{"formula": "a-GaZnO (Ga:Zn = 1:2)", "case": "Zn atom (bonded to 4 O; 2.87 Å from the defect) at interstitial H (charge +1; as a hydroxyl; nearest metals Ga at 2.4 Å, Zn at 2.4 Å, Zn at 2.5 Å, Zn at 2.9 Å and Zn at 3.0 Å)", "xc": "DFT (r2SCAN)", "remark": "not checked against measurements; a learned potential made the glass; includes a lasting rearrangement of the glass; without the cell's charged background, about 0.2 eV higher per unit of positive charge; with the core hole its sign may differ", "initial-state Zn 1s binding energy relative to the average for zinc in the defect-free film [eV]": -0.09, "ΔE_B(Zn 1s, initial state) with respect to the same site in the defect-free cell [eV]": 0.19}
{"formula": "O-doped GaP (F-43m, 7.7×10²⁰ cm⁻³, 3.12% of P sites substituted)", "case": "periodically repeated neutral dopants, lattice constants fixed at the undoped r2SCAN values, no SOC", "xc": "TASK on r2SCAN geometries", "remark": "not checked against measurements", "change in VBM energy due to doping, with the host atom cores as reference [eV]": -0.076, "VBM spectral weight [%]": 94, "O character of the VBM [%]": 1.0, "VBM exchange splitting ΔE_ex (minority − majority) [eV]": 0.010, "doping-induced conduction band edge shift (aligned at the host cores) [eV]": 0.047, "Bloch character retained by the conduction band edge [%]": 90}
{"formula": "bare Cu(111) slab", "case": "In atom (in C2H6In; bonded to 2 C, and to 3 Cu of the surface) of the adsorbed product of the step InMe3 → InMe2* + Me*, adsorbate coverage of 1.14 per nm²", "xc": "RPBE ΔSCF on r2SCAN+rVV10 geometries", "remark": "its lab check passed, but had no case like this; its calibration, in a metal, may not carry over; the product may have lower forms", "BE(In 3d5/2) relative to the Fermi edge with single-line experimental calibration [eV]": 443.72}
{"formula": "acetylacetone (enol) adsorbed on hydroxylated monoclinic ZrO2(-111), with 2.3 terminal OH, 2.3 bridging OH and 2.3 H2O per nm²", "case": "undissociated, 0.75 molecules/nm²", "xc": "rev-vdW-DF2//r2SCAN+rVV10", "remark": "not checked against measurements; at best metastable, as a reacted form is lower in r2SCAN+rVV10", "energy of adsorption, negative when adsorption is favorable [eV]": -1.03}
{"formula": "clean amorphous Al₂O₃ surface", "case": "ligand transfer O* + NbCl5 → O-NbCl4* + Cl*, which hands Cl to a top Al atom (originally bonded to 3 O), 1.11 nm² surface cell", "xc": "r2SCAN+rVV10", "remark": "one patch of a glass that a learned potential made", "Cl-Al distance of the newly formed bond in the product [Å]": 2.12, "Nb-O distance of the newly formed bond in the product [Å]": 2.18}
{"formula": "α-quartz silica", "sg": "P3₂21", "case": "Zr_Si–B_Si, charge 0, spin 1/2, about C1 symmetry, nucleus: Si with 4 O at 1.60 to 1.64 Å, 3.01 Å from the atom with the most spin", "xc": "PBEsol on HSE06 geometries", "N↑ − N↓ in the atom's Voronoi cell [electrons]": 0.002}
{"formula": "tetragonal iridium oxide", "sg": "P4₂/mnm", "case": "B bound to the Ir vacancy, B coordinated by 3 O, vacancy formation energy included, B from B₂H₆ releasing H₂, removed Ir referenced to elemental Ir", "xc": "r2SCAN+rVV10 on rescaled r2SCAN geometries", "remark": "not checked against measurements", "heat of solution without zero-point correction [eV]": -1.42, "solution energy including r2SCAN zero-point energy [eV]": -1.71}
{"formula": "Mo(110)/amorphous Al₂O₃/Mo(110) with an excess of 6.2 O atoms nm⁻²", "case": "O atom (bonded to 3 Mo at 2.07 to 2.18 Å; 3.3 Å from the defect's centre; 1.3 Å outside the electrode's outer plane) at Ti on Al's site (2.3 Å into the amorphous Al2O3 from the electrode's outer plane) in a stack", "xc": "LAK ΔSCF on r2SCAN geometries", "remark": "atoms' shifts narrowly missed their lab check; one small model of the interface; the stack has a lower, rebuilt form; includes a wider rearrangement of the stack; atoms move off their sites", "O 1s BE shift vs. the same atom without the defect [eV]": -0.79}
{"formula": "a-InZnO (In:Zn = 5:1)", "case": "O vacancy holding two H (charge +2)", "xc": "DFT (r2SCAN)", "remark": "not checked against measurements; a learned potential made the glass; without the cell's charged background, about 0.2 eV higher per unit of positive charge; with the core hole its sign may differ; some sites include a lasting rearrangement of the glass", "initial-state O 1s core-level shift (CLS) in binding energy versus the same atoms in the pristine host, averaged first over non-OH O within a 4 Å radius of the defect and then over 7 defect sites [eV]": 0.16, "initial-state O 1s ⟨E_B(with defect) − E_B(without defect)⟩ over the same non-OH O atoms within 4 Å of the defect (minimum of 7 sites) [eV]": 0.07, "initial-state chemical shift of the O 1s binding energy (average for O up to 4 Å from the defect, OH groups excluded, relative to their own defect-free values, upper end of the range over 7 sites) [eV]": 0.24}
{"formula": "wurtzite beryllium oxide", "case": "Hᵢ–F_O, charge 0, Cs symmetry, local vibrational mode: the highest of 3, an asymmetric Be-H-Be stretch", "xc": "RPBE at r2SCAN's lattice", "remark": "rough, as the stretch pulls hard on its neighbours", "ω_harm [cm^-1]": 2435}
{"formula": "Si-C bond-breaking step in wet etching of low-k OSG (modeled by the Si(OSiH₃)₂(OH)-CH₃ cluster) by HF plus H₃O⁺ in water", "case": "with 3 extra water molecules treated explicitly, 1 mol L⁻¹ preassembled etchant, via an associative pathway", "xc": "PBE0-D3(BJ)/SMD//B3LYP-D4", "remark": "this method missed its lab check", "free energy of the pre-reaction complex with respect to the isolated reactants at 25 °C [kJ mol⁻¹]": 20.0, "Gibbs free energy of the first transition state (Si-F bond formation and 3 H transfers) relative to the separated reactants at 25 °C [kJ mol⁻¹]": 76.1, "G_rel of the intermediate (adduct, 25 °C, separated reactants as reference) [kJ mol⁻¹]": 46.4, "free energy of the second transition state (Si–C bond breaking, 2 hydrogen transfers) with respect to the isolated reactants at 25 °C [kJ mol⁻¹]": 165.3, "Gibbs free energy of the product complex relative to the separated reactants at 25 °C [kJ mol⁻¹]": -76.4}
{"formula": "solid Au(C9H18N2)(hmds) (C9H18N2 has SMILES CC(C)N1[C-]=[N+](C(C)C)CC1)", "case": "molecular solid, C2/c, 2 f.u. per primitive cell", "xc": "PBE0-D4//rev-vdW-DF2", "remark": "the same calculation in rev-vdW-DF2 missed its lab check on differences between like compounds; melting and decomposition are ignored; this method overstates metal-organics' vapor pressures, on average over tenfold", "common logarithm of the equilibrium vapor pressure in Pa at 25 °C": -3.0, "common logarithm of the equilibrium vapor pressure in Pa at 125 °C": 2.5, "common logarithm of the equilibrium vapor pressure in Pa at 175 °C": 4.4, "common logarithm of the equilibrium vapor pressure in Pa at 225 °C": 5.8, "temperature for a sublimation pressure of 1 Torr [K]": 388}
{"formula": "Cl/Si(100)-(2×1) (two Cl per dimer, one on each atom)", "case": "one impact of a neutral 75 eV Ar atom, incident at 0° to the surface normal, trajectory 1.91 Å and 0.14 Å from two Si atoms at depths of 1.2 Å and 2.5 Å below the top respectively, 0 K slab", "xc": "PBEsol molecular dynamics", "remark": "not checked against measurements; one trajectory, not a mean", "Ar projectile depth at deepest penetration (from the topmost host atom, positive downward) [Å]": 4.25, "highest recoil energy among substrate atoms [eV]": 62.17}
{"formula": "gas-phase reaction Si(CH₃)₃(OH) + H₂O → Si(CH₃)₂(OH)₂ + CH₄", "xc": "transition-state theory with Eckart tunneling on CCSD(T)//ωB97X-D3(BJ)", "remark": "the same calculation in ωB97M-V missed its lab check on rates", "log10 of the high-pressure-limit rate constant (cm³ molecule⁻¹ s⁻¹) at 100 °C": -40.3, "log10 of the high-pressure-limit rate constant (cm³ molecule⁻¹ s⁻¹) at 200 °C": -35.0, "log10 of the high-pressure-limit rate constant (cm³ molecule⁻¹ s⁻¹) at 300 °C": -31.4, "log10 of the high-pressure-limit rate constant (cm³ molecule⁻¹ s⁻¹) at 400 °C": -28.9}
{"formula": "cubic rhodium aluminide", "sg": "Pm3̄m", "case": "W diffusing by the vacancy mechanism, Al-site species + V_Al pair, chemical-potential range cut off by elemental precipitation or spontaneous vacancies, stability against other compounds not imposed", "xc": "RPBE on r2SCAN geometries", "remark": "the same calculation in r2SCAN missed its lab check; diffusion in real samples may be far faster", "E_a for diffusion, equilibrium c_v, Rh-rich [eV]": 3.00, "E_a for diffusion, equilibrium c_v, Al-rich [eV]": 4.58}
{"formula": "a-InZnO (In:Zn = 1:3)", "case": "hydroxyl's O at interstitial H (charge -1; with two electrons trapped on metals)", "xc": "HSE06 ΔSCF on r2SCAN geometries", "remark": "a learned potential made the glass; without the cell's charged background, about 0.2 eV higher per unit of positive charge; most sites may ionize in a larger cell; most sites include a lasting rearrangement of the glass; most sites are probably less stable than at charge +1", "average O 1s binding energy shift of 29 sites with respect to the O average in the defect-free film [eV]": 1.00, "O 1s core-level binding energy shift relative to the O average in the defect-free film (minimum over 29 sites) [eV]": 0.09, "O 1s binding energy minus its mean over O atoms in the defect-free film, highest of 29 sites [eV]": 1.79, "mean O 1s binding-energy shift of the 3 sites coordinated by 2 In and 1 Zn, referenced to the mean for O in the defect-free film [eV]": 0.95, "mean O 1s binding-energy shift of the 14 sites coordinated by 1 In and 2 Zn, referenced to the mean for O in the defect-free film [eV]": 1.01, "O 1s ⟨ΔE_b⟩ over the 7 sites with bonds to 3 Zn (zero at the mean O binding energy of the film without defects) [eV]": 0.97}
{"formula": "OsAl", "sg": "Pm-3m", "case": "free-standing 1.06 nm thick (110) film, 5 atomic layers, 300 K, current along [001]", "xc": "PBEsol + non-self-consistent spin-orbit coupling on rescaled r2SCAN geometries", "remark": "not checked against measurements", "Sharvin conductance per unit width [G₀/nm]": 13.8, "ballistic conductance normalised to cross-sectional area [×10¹⁵ S/m²]": 1.01, "ballistic conductance per area normalized to the bulk value": 0.833, "conductivity ratio σ/σ_bulk assuming equal, constant relaxation times": 0.589}
{"formula": "indium phosphide", "case": "Ta_In center, energetically preferred configuration in each charge state", "xc": "DD-r2SCAN", "principal value of the isotropic elastic dipole tensor, P, for q = +2 and E_F = E_VBM (positive = expansive) [eV]": 0.3}
{"formula": "amorphous silicon oxycarbide with 9% C and no H (modelled as Si42C10O64)", "case": "reaction Si-O + H2S → Si-SH + H-O of one molecule with one Si-O bond, at one 1.66 Å bond picked as typical, with the attacked Si bonded to 3 O and 1 C, and the leaving O to 2 Si at an angle of 129° to the bond, at the transition state", "xc": "r2SCAN+rVV10", "remark": "the glass is a bond-switching model; a higher saddle may lie on the way", "distance between the attacked Si and the leaving O [Å]": 3.11, "Si–S distance (attacked atom to the molecule's S) [Å]": 2.17, "r(S_mol···H_transferred) [Å]": 1.92, "distance d(O–H) between the leaving and transferred atoms [Å]": 0.98}
{"formula": "amorphous In-Ga oxide (In:Ga = 3:1)", "case": "O atom (bonded to 3 In; 2.84 Å from the defect) at interstitial H (charge -1; as H on metal; nearest metals In at 1.8 Å, In at 1.9 Å, In at 2.9 Å, In at 3.2 Å and In at 3.3 Å)", "xc": "HSE06 on r2SCAN geometries", "remark": "such values missed their lab check; a learned potential made the glass; usually not the lowest form at this charge", "electric quadrupole coupling constant C_Q of the O-17 nucleus [MHz]": 6.86}
{"formula": "aluminum nitride", "case": "Zr_Al–C_N, charge -1, spin 1/2, about Cs symmetry, nucleus: N with 4 Al at 1.89 to 1.91 Å, 3.52 Å from the atom with the most spin", "xc": "hybrid DFT (HSE06)", "¹⁴N nuclear quadrupole coupling constant [MHz]": -0.14, "quadrupolar asymmetry parameter η_Q": 0.27, "N↑ − N↓ in the atom's Voronoi cell [electrons]": 0.018, "l = 0 projected spin population in the atom's PAW sphere [electrons]": 0.001, "l = 1 component of the spin population in the atom's PAW sphere [electrons]": 0.001}
{"formula": "the reaction N2* → 2 N* on Al-terminated NiAl(100)", "xc": "harmonic transition-state theory on rev-vdW-DF2", "remark": "this method missed its lab check on barriers", "log10 of the forward rate constant in s⁻¹ at 200 °C": 3.9, "log10 of the forward rate constant in s⁻¹ at 300 °C": 5.5, "log10 of the forward rate constant in s⁻¹ at 400 °C": 6.6, "lg(k_rev/s⁻¹) at 300 °C, site-normalised, unit coverages": -12.7, "log₁₀ of the surface reaction probability per collision from the gas phase at 300 °C": -2.6}
{"formula": "a free-standing (101) film of 6 cation layers cut from tetragonal (P42/nmc) ZrO2", "case": "indexed on a 3.6 × 3.6 × 5.2 Å cell, bare, doped with 1 Al for Zr and 1 F for O per 45 Å² cell, dopants in the outermost cation layer", "xc": "r2SCAN on r2SCAN+rVV10 geometries", "remark": "the same calculation in r2SCAN+rVV10 missed its lab check", "segregation energy E_seg relative to the slab centre (negative = favourable) [eV per Al]": -0.996}
{"formula": "Al(C₂H₅)₃ on Al-terminated γ-TiAl(110) with 6.6 I nm⁻² preadsorbed", "case": "surface cell area 1.37 nm²", "xc": "rev-vdW-DF2", "remark": "this method missed its lab check on clean surfaces; the surface itself rearranges; may include a further rebuilding of the surface", "E_ad (negative = bound) [eV]": -0.73}